DFT (PBE) predicts that rhombohedral LaYLuScO6 (R3, no. 146) has an E_form of -3.43 eV per atom.
DFT (PBEsol) gives cubic gadolinium monosulfide (Fm-3m, no. 225) (-3% isotropic strain within the (11-20) plane) a V/N of 20.3 Å³ per atom.
r2SCAN meta-GGA predicts that cubic AlB3P4 (P-43m, no. 215) has a V/N of 13.9 Å³ per atom.
DFT (PBEsol) predicts that orthorhombic Pb3HfTi2O9 (Cmmm, no. 65) has a V/N of 12.7 Å³ per atom.
DFT (PBEsol) gives tetragonal PbTiO3 (P4mm) (-0.8% biaxial strain in the (001) plane) a strain-induced change in total energy of 0.359 meV/atom and a mean in-plane normal stress in the tension-positive convention of -0.805 GPa.
DFT (PBE) gives orthorhombic zinc orthostannate (Pbam, no. 55) (+1% isotropic strain within the (001) plane) a V/N of 12.2 Å³ per atom.
HSE06 hybrid DFT predicts that alpha-Bi2SeO5 (Aem2, no. 39) (-4.5% equibiaxial strain in (100), other strain components zero) has a calculated bandgap energy of 3.65 eV.
rSCAN predicts that FeCl2 (C2/m) (remark: not the ground state; doubtful) has a DOS near EF (about ±0.4 eV) of 0.747 states/eV per atom.